Computed values

reaction CH3NH* → CH3N* + H* on Al-terminated D023-ZrAl3(110) by harmonic transition-state theory on rev-vdW-DF2 (remark: this method missed its lab check on barriers) → base-10 logarithm of the forward reaction rate constant in s⁻¹ at 200 °C 0.6, base-10 logarithm of the forward reaction rate constant in s⁻¹ at 300 °C 2.8, base-10 logarithm of the forward reaction rate constant in s⁻¹ at 400 °C 4.4, log10 of the backward rate constant in site⁻¹ s⁻¹ at 300 °C and unit coverages 3.5
the reaction CH3CHCHC* → CH2CHCHC* + H* on Si-terminated HfSi(210) (axes b < c < a) by harmonic transition-state theory on r²SCAN+rVV10//rev-vdW-DF2 (remark: the same calculation in rev-vdW-DF2 missed its lab check on barriers) → base-10 logarithm of the forward reaction rate constant in s⁻¹ at 200 °C 3.7, base-10 logarithm of the forward reaction rate constant in s⁻¹ at 300 °C 5.2, base-10 logarithm of the forward reaction rate constant in s⁻¹ at 400 °C 6.3, log10 of the backward rate constant in site⁻¹ s⁻¹ at 300 °C and unit coverages 7.7
the reaction N2O* → N2* + O* on Ru(0001) precovered with 1.9 chd per nm², 1.59 nm² cell, chd: 1,3-cyclohexadiene by harmonic transition-state theory on r²SCAN+rVV10//rev-vdW-DF2 (remark: the same calculation in rev-vdW-DF2 missed its lab check on clean surfaces' barriers) → base-10 logarithm of the forward reaction rate constant in s⁻¹ at 200 °C 9.8, base-10 logarithm of the forward reaction rate constant in s⁻¹ at 300 °C 10.4, base-10 logarithm of the forward reaction rate constant in s⁻¹ at 400 °C 10.9, log10 of the backward rate constant in site⁻¹ s⁻¹ at 300 °C and unit coverages -12.5, log10 of the probability of reaction per impinging gas molecule at 300 °C, provided the layer does not block it 0.0
transformation of surface-bound Hf(NH)I4 into surface-bound Hf(HI)NI3 on the hafnium/nitrogen-terminated (100) face of HfN by harmonic transition-state theory on optB88-vdW//rev-vdW-DF2 (remark: the same calculation in rev-vdW-DF2 missed its lab check on barriers; the path's real top is probably higher; only an estimate, as no saddle converged) → base-10 logarithm of the forward reaction rate constant in s⁻¹ at 200 °C -7.3, base-10 logarithm of the forward reaction rate constant in s⁻¹ at 300 °C -3.7, base-10 logarithm of the forward reaction rate constant in s⁻¹ at 400 °C -1.1, log₁₀ of the backward rate constant kb (s⁻¹) at 300 °C 12.6
reaction Al(acac)Cl* → Al(acac)* + Cl* on Al/Cu-terminated η2-CuAl(001) (axes b < c < a), acac: acetylacetonate by harmonic transition-state theory on optB88-vdW//rev-vdW-DF2 (remark: the same calculation in rev-vdW-DF2 missed its lab check on barriers) → base-10 logarithm of the forward reaction rate constant in s⁻¹ at 200 °C 5.9, base-10 logarithm of the forward reaction rate constant in s⁻¹ at 300 °C 7.1, base-10 logarithm of the forward reaction rate constant in s⁻¹ at 400 °C 7.9, log10 of the backward rate constant in site⁻¹ s⁻¹ at 300 °C and unit coverages 11.3
reaction Ru(tmm)(CO)3* → Ru(CH2C(CH)CH2)(CO)3* + H* on Al-terminated RuAl(100) precovered with 22.3 Ru per nm², 1.61 nm² cell, tmm: trimethylenemethane by harmonic transition-state theory on rev-vdW-DF2 (remark: this method missed its lab check on clean surfaces' barriers; an adsorbed state may be short-lived; it may split as it lands; the program warned about an electronic state; the search may have missed a lower arrangement of the layer; may be too fast, as any rise to the separated fragments isn't counted) → base-10 logarithm of the forward reaction rate constant in s⁻¹ at 200 °C 9.8, base-10 logarithm of the forward reaction rate constant in s⁻¹ at 300 °C 10.4, base-10 logarithm of the forward reaction rate constant in s⁻¹ at 400 °C 10.8
reaction TaCp(NH)* → TaCpN* + H* on N-terminated ε-TaN(10-11) by harmonic transition-state theory on r²SCAN+rVV10//rev-vdW-DF2 (remark: the same calculation in rev-vdW-DF2 missed its lab check on barriers; the barrier may be too low, as DFT didn't follow the whole path) → base-10 logarithm of the forward reaction rate constant in s⁻¹ at 200 °C 6.2, base-10 logarithm of the forward reaction rate constant in s⁻¹ at 300 °C 7.4, base-10 logarithm of the forward reaction rate constant in s⁻¹ at 400 °C 8.2, log10 of the backward rate constant in site⁻¹ s⁻¹ at 300 °C and unit coverages 0.4
reaction Rh(Me-amd)(CO)2* → Rh(CO)2* + Me-amd* on Rh(111) precovered with 15.9 Zn per nm², 1.57 nm² cell, Me-amd: N,N'-dimethylacetamidinate by harmonic transition-state theory on r²SCAN+rVV10//rev-vdW-DF2 (remark: the same calculation in rev-vdW-DF2 missed its lab check on clean surfaces' barriers; the saddle is mainly another motion than the bond's breaking; the slab's lower magnetic state isn't used; may be too fast, as any rise to the separated fragments isn't counted) → base-10 logarithm of the forward reaction rate constant in s⁻¹ at 200 °C 10.9, base-10 logarithm of the forward reaction rate constant in s⁻¹ at 300 °C 11.2, base-10 logarithm of the forward reaction rate constant in s⁻¹ at 400 °C 11.4, log10 of the reactive uptake coefficient per gas-surface collision at T = 300 °C 0.0
breakdown of SiH2CH3 already adsorbed on Si/Ti-terminated Ti5Si3(0001) into CH3* and SiH2* by harmonic transition-state theory on r²SCAN+rVV10//rev-vdW-DF2 (remark: the same calculation in rev-vdW-DF2 missed its lab check on barriers; run without spin, with rev-vdW-DF2's change with spin added; the program warned about an electronic state) → base-10 logarithm of the forward reaction rate constant in s⁻¹ at 200 °C -2.5, base-10 logarithm of the forward reaction rate constant in s⁻¹ at 300 °C 0.4, base-10 logarithm of the forward reaction rate constant in s⁻¹ at 400 °C 2.4, log10 of the backward rate constant in site⁻¹ s⁻¹ at 300 °C and unit coverages -0.9
reaction NH3* + O* → NH2* + OH* on Si-terminated ZrSi2(021) (axes c < a < b) by harmonic transition-state theory on rev-vdW-DF2 (remark: this method missed its lab check on barriers) → log10(kf/s⁻¹) at 200 °C, per site at unit coverages 7.5, log10(kf/s⁻¹) at 300 °C, per site at unit coverages 8.3, log10(kf/s⁻¹) at 400 °C, per site at unit coverages 8.9, log10 of the backward rate constant in site⁻¹ s⁻¹ at 300 °C and unit coverages 4.4
reaction Mo(CH2CHCH2)Cp(CO)2* + O* → Mo(CH2CHCH2)(CO)2* + cyclo[CH(O)CHCHCHCH]* on Mo(111) by harmonic transition-state theory on r²SCAN+rVV10//rev-vdW-DF2 (remark: the same calculation in rev-vdW-DF2 missed its lab check on barriers; the barrier may be far too high, as the path may not begin at the reactant's lowest pose; only an estimate, as no saddle converged) → log10(kf/s⁻¹) at 200 °C, per site at unit coverages -8.9, log10(kf/s⁻¹) at 300 °C, per site at unit coverages -4.9, log10(kf/s⁻¹) at 400 °C, per site at unit coverages -2.1, log10 of the backward rate constant in site⁻¹ s⁻¹ at 300 °C and unit coverages -1.2
the reaction Si(CH3)3(N(C(CH3)(NCH3))(CH3))* → Me-amd* + Si(CH3)3* on Ni(111), Me-amd: N,N'-dimethylacetamidinate by harmonic transition-state theory on r²SCAN+rVV10//rev-vdW-DF2 (remark: the same calculation in rev-vdW-DF2 missed its lab check on barriers) → base-10 logarithm of the forward reaction rate constant in s⁻¹ at 200 °C 2.4, base-10 logarithm of the forward reaction rate constant in s⁻¹ at 300 °C 4.2, base-10 logarithm of the forward reaction rate constant in s⁻¹ at 400 °C 5.6, log10 of the backward rate constant in site⁻¹ s⁻¹ at 300 °C and unit coverages -3.5, log10 of the reactive uptake coefficient per gas-surface collision at T = 300 °C -1.2